Re diffusion in bulk hcp Ru | r2SCAN (remark: this method missed its lab check) | excess energy of Re on a substitutional site over the most favorable Re configuration there: 0.00 eV | energy of substitutional Re paired with an Ru-site vacancy, relative to the lowest-energy Re state there: 2.83 eV